First-principles data

When MgCd₇Te₈ (space group P3m1) is calculated with HSE06 (remark: doubtful: it includes the strain energy of another functional's geometry), the formation energy from the elements is -0.65 eV atom⁻¹. When Ba2OPo (space group P4/nmm) is calculated with PET-MAD-S 1.6 (machine-learned potential), the arithmetic mean of the Voigt and Reuss shear moduli is 23.88 GPa, the Young's modulus E in the Hill approximation is 59.59 GPa, the second-order elastic constant C11 is 66.02 GPa, the second-order elastic constant C12 is 42.48 GPa, the second-order elastic constant C13 is 14.15 GPa and the second-order elastic constant C33 is 81.27 GPa. When La6Cu3Ni (space group Amm2) (+1% uniaxial strain along [010], other dimensions held) is calculated with r²SCAN, the mean nearest-neighbour distance is 3.068 Å, the minimum first-shell distance around Ni is 3.013 Å and the maximum first-shell Ni–neighbour separation r_max is 3.177 Å. When Sc₂Ga₂AlN₅ (space group R3m) is calculated with PBEsol, the elastic Debye temperature θD is 744.9 K. When Ca₂Co₄Si₂GeSb (space group Amm2) is calculated with HSE06, the mean atomic volume is 16.0 Å³ per atom. When YNiB₂ (space group Amm2) (uniaxial [100] strain of +2.25%, laterally clamped) is calculated with PBEsol, the DOS near EF (about ±0.2 eV) is 0.659 states/eV per atom, the average vF is 2.568 10⁵ m/s, the ΔE vs. the undeformed cell is 3.863 meV/atom and the uniaxial tensile stress (negative in compression) is 4.067 GPa. We ran SOGGA on aluminum monotelluride (space group P-3m1) and found that its calculated bandgap is 0.96 eV. When Zn₂SO (space group P-4m2) is calculated with PBEsol, the mean atomic volume is 15.1 Å³ per atom.